LiNi3O6 (space group R3) was studied in r2SCAN+U, where its ΔH_f equals -1.00 eV atom⁻¹.
LiVF3 (space group R-3) was studied in HSE06 hybrid DFT, where its ΔH_f equals -3.13 eV atom⁻¹.
Ni2Os(CN)6 (space group P-31m) was studied in r2SCAN meta-GGA, where its ΔH_f equals 0.22 eV atom⁻¹.
CdI2-type NiO2 was studied in r2SCAN meta-GGA, where its ΔH_f equals -0.88 eV atom⁻¹.
Mn2ReN3 (manganese rhenium nitride) (space group P6_3/mmc) was studied in r2SCAN meta-GGA, where its ΔH_f equals -0.40 eV atom⁻¹.
Al3BN4 (space group Pmn2_1) was studied in r2SCAN meta-GGA, where its ΔH_f equals -1.40 eV atom⁻¹.
Within r2SCAN meta-GGA, Sc2Fe2SiP (space group Pmc2_1) is found to have a ΔH_f of -0.85 eV atom⁻¹.
Within r2SCAN+rVV10, AsTeCl (space group P6_3mc) is found to have a ΔH_f of -0.41 eV atom⁻¹.
Within r2SCAN meta-GGA, Na2MnRhP2 (sodium manganese rhodium phosphide) (space group P4/nmm) is found to have a ΔH_f of -0.70 eV atom⁻¹.
Tl2Be3S4 (thallium beryllium sulfide) (space group C222) was studied in r2SCAN+rVV10, where its ΔH_f equals -0.87 eV atom⁻¹.
the Lu-Ir-Pt-In compound LuIrPtIn (space group F-43m) was studied in r2SCAN meta-GGA, where its ΔH_f equals -0.79 eV atom⁻¹.
Within r2SCAN meta-GGA, Li4SnS4 (space group I-42m) is found to have a ΔH_f of -1.17 eV atom⁻¹.
Li2BaSi (lithium barium silicide) (space group Pmmn) was studied in HSE06 hybrid DFT, where its ΔH_f equals -0.32 eV atom⁻¹.
Within r2SCAN+rVV10, TiTaCS2 (space group P3m1) is found to have a ΔH_f of -1.13 eV atom⁻¹.
Mo2O5 (molybdenum oxide) (space group I4_1/amd) was studied in r2SCAN meta-GGA, where its ΔH_f equals -2.04 eV atom⁻¹.
Within r2SCAN meta-GGA, Li4MgIrO6 (lithium magnesium iridium oxide) (space group C2) is found to have a ΔH_f of -1.91 eV atom⁻¹.
Cu5Fe3Cr2S10 (space group P1) was studied in HSE06 hybrid DFT, where its ΔH_f equals -0.64 eV atom⁻¹.
Within r2SCAN meta-GGA, BaSrTiO4 (barium strontium titanium oxide) (space group Cmcm) is found to have a ΔH_f of -3.28 eV atom⁻¹. In experiments on BaSrTiO4 (phase not stated), the formation enthalpy is -2276.1 kJ/mol.
Within DFT (PBE), Rb3Mn2Ge2O8 (space group P1) is found to have a ΔH_f of -1.62 eV atom⁻¹.
Within r2SCAN meta-GGA, Ti2NiP2 (titanium nickel phosphide) (space group Pnma) is found to have a ΔH_f of -1.20 eV atom⁻¹.
Within r2SCAN+U+rVV10, NaMnF4 (sodium manganese fluoride) (space group P2_1/c) is found to have a ΔH_f of -2.91 eV atom⁻¹.
Within PBE+U, NiMnVO5 (nickel manganese vanadium oxide) (space group C2/c) is found to have a ΔH_f of -1.96 eV atom⁻¹.
Within r2SCAN+rVV10, Cs2HgPdI6 (cesium mercury palladium iodide) (space group I4/mmm) is found to have a ΔH_f of -0.92 eV atom⁻¹.
CeGa6 (space group P4/nbm) was studied in r2SCAN meta-GGA, where its ΔH_f equals -0.37 eV atom⁻¹.
Within r2SCAN meta-GGA, NiCrO3 (space group R-3) is found to have a ΔH_f of -1.76 eV atom⁻¹.
the Na-Ca-Pb-Bi compound Na2Ca8Pb3Bi2 (space group I4/mmm) was studied in DFT (PBE), where its ΔH_f equals -0.55 eV atom⁻¹.
Within r2SCAN+U, Rb2NiVF6 (rubidium nickel vanadium fluoride) (space group Fm-3m) is found to have a ΔH_f of -2.86 eV atom⁻¹.
Within DFT (PBE), YCo2BeB5 (yttrium cobalt beryllium boride) (space group Imm2) is found to have a ΔH_f of -0.38 eV atom⁻¹.
Ba2CdO2S (space group R3m) was studied in r2SCAN meta-GGA, where its ΔH_f equals -2.15 eV atom⁻¹.
Within DFT (PBE), Ba2YInTe5 (barium yttrium indium telluride) (space group Cmc2_1) is found to have a ΔH_f of -1.33 eV atom⁻¹.
LuAlF6 (lutetium aluminum fluoride) (space group Fm-3m) was studied in r2SCAN meta-GGA, where its ΔH_f equals -4.10 eV atom⁻¹.
Within r2SCAN meta-GGA, LiYTiO4 (lithium yttrium titanium oxide) (space group P4/nmm) is found to have a ΔH_f of -3.32 eV atom⁻¹.